First-principles data

Cu8As (110) in I4/mmm, 10.8 Å thick film
functional: GGA-PBEsol
average DOS within approximately ±0.2 eV of the Fermi level: 0.336 states/eV per atom

Ti2SbTe2 in R-3m, 2D form, number of layers: 1
functional: HSE06+D3(BJ)
average DOS within approximately ±0.2 eV of the Fermi level: 0.425 states/eV per atom